LaIr (101̄1) surface (P6₃/mmc, #194) by r2SCAN => WF 3.28 eV
Ho3CO2 (C2/c), (100) surface by r2SCAN => WF 3.26 eV
Cr₅Si₃ (211) surface (I4/mcm, #140), spin-unpolarized by PBEsol => WF 4.72 eV
Lu2IrAg (Fm-3m), (331) surface by r²SCAN+rVV10 => WF 3.59 eV
Li₂CuCo₂O₆ (001) surface (C2/m, #12) by r2SCAN => WF 3.44 eV
NbV₃C₂ (001) surface (Imma, #74) by r2SCAN => WF 3.37 eV
Ca₂PbGe₂ (100) surface (P4/mbm, #127) by r2SCAN => WF 3.04 eV
ScTeSe₄ (201̄) surface (C2/m, #12) by r²SCAN+rVV10 => WF 5.11 eV
Pb₅Bi₄ (001) surface (C2/m, #12) by r²SCAN+rVV10 => WF 3.88 eV
MnBe₂ (112̄2) surface (P6₃/mmc, #194) by r2SCAN => WF 4.49 eV
KMo₃Te₃ (314̄0) surface (P6₃/m, #176) by r²SCAN+rVV10 => WF 3.54 eV
B27 titanium monosilicide (001) surface by r2SCAN => WF 3.95 eV
Sc₂Ir₃Al (100) surface (Cmmm, #65) by PBEsol => WF 4.46 eV
Nb₄CuSi (100) surface (P4/mcc, #124) by r2SCAN => WF 4.08 eV
TbIrGa3 (Pnma), (011) surface by r2SCAN => WF 3.75 eV
CaAu2In (Fm-3m), (211) surface by r²SCAN+rVV10 => WF 3.69 eV
LiY₂Si₂ (210) surface (P4/mbm, #127) by r2SCAN => WF 3.68 eV
Fe₂Pt (103) surface (I4/mmm, #139) by r2SCAN => WF 4.76 eV
Sc4Ir3Zn (I4/mmm), (314) surface by r2SCAN => WF 3.59 eV
CoIr₄ (101) surface (I4/m, #87) by r2SCAN => WF 4.93 eV
V5Ge3 (I4/mcm), (211) surface by r²SCAN+rVV10 => WF 4.58 eV
MgRhSi (101) surface (Pnma, #62) by r2SCAN => WF 3.75 eV
Ta₂Mn₃Ru (101̄0) surface (P6₃/mmc, #194) by r2SCAN => WF 4.13 eV
GdMnB₄ (041) surface (Pbam, #55) by r2SCAN => WF 3.79 eV
Ti₅N₂ (310) surface (C2/c, #15) by PBEsol => WF 3.67 eV
CaMgPd (210) surface (Pnma, #62) by r2SCAN => WF 3.31 eV
HfPdAu₂ (001) surface (Pmmn, #59) by r2SCAN => WF 4.54 eV
NbGe (110) surface (P2₁3, #198) by r2SCAN => WF 4.65 eV
SrTi₂Bi₂O (001) surface (P4/mmm, #123) by r2SCAN => WF 2.34 eV
ScB12 (Fm-3m), (110) surface by r²SCAN+rVV10 => WF 4.05 eV
trinickel boride (121) surface (Pnma, #62), spin-unpolarized by r2SCAN => WF 5.07 eV
HfTe3 (P21/m), (001) surface by rev-vdW-DF2 => WF 5.06 eV